Within DFT (LDA), Rb2GeSeTe (P21/m) is found to have a calculated band gap of 0.67 eV.
BaBi2S4 (Cmcm) was studied in DFT (LDA), where its calculated band gap equals 0.86 eV.
Within SCAN+rVV10, BiSbS2F2 (Pmn21) is found to have a calculated band gap of 1.77 eV.
Within DFT-r2SCAN, Cd3MgS2Se2 (R3m) (+1% equibiaxial strain in (0001)) is found to have a calculated band gap of 0.65 eV.
Zn4PbTe2Se3 (Cm) (with the lattice vectors of PbCd4Te2Se3) was studied in evGW@r2SCAN, where its calculated band gap equals 2.26 eV.
Within DFT-HSE06, Zn3Sc (P63/mmc) (with the lattice vectors of TiZn3) is found to have a calculated band gap of 0.00 eV.
Within DFT-HSE06, W2SeS2Te (Cm) (+1% uniaxial strain along [001], other dimensions held) is found to have a calculated band gap of 0.82 eV.
Within DFT-HSE06, AgRbSiF6 (P312) is found to have a calculated band gap of 5.39 eV.
Within r2SCAN+D3(BJ)-ATM, V5Ge (Cmmm) (under 5 GPa pressure) is found to have a calculated band gap of 0.00 eV.
Zn2Cs2AsP (C2/m) was studied in evGW0@r2SCAN, where its calculated band gap equals 1.10 eV.
zirconium nitride bromide (P4/nmm) (with the lattice vectors of ThNBr) was studied in DFT-HSE06, where its calculated band gap equals 1.83 eV.
LaInRb2S4 (P2/m) was studied in optPBE-vdW, where its calculated band gap equals 1.15 eV.